## O19Ta6Th2 (P63/mcm, hexagonal)
r2SCAN results
EFG V_zz (Th): 28.6 ×10²¹ V/m²
η of the EFG at Th: 0.00
unsigned quadrupole coupling constant (QCC) of Th: 2153 MHz
highest nuclear quadrupole resonance frequency of thorium: 646 MHz
EFG V_zz (Ta): 31.1 ×10²¹ V/m²
η of the EFG at Ta: 0.46